Computed values

C10CdMn2O10 (P-1) by r2SCAN+rVV10 (remark: doubtful) → mean electron effective mass 3.52 m_e